Simulation summary

Calculations on a KAuSn(011) slab (space group Pnma, No. 62) with r2SCAN yield a surface energy of 0.37 J/m2. Calculations on an Y4SnN3(0001) slab (space group P63/mmc, No. 194) with r2SCAN yield a surface energy of 1.86 J/m2. Calculations on a BaTh3As4(0001) slab (space group R-3m, No. 166) with r2SCAN+rVV10 yield a surface energy of 1.11 J/m2. Calculations on the (101) surface of BeCdPb2As4 (space group I-42m) with r2SCAN+rVV10 yield a surface energy of 0.70 J/m2.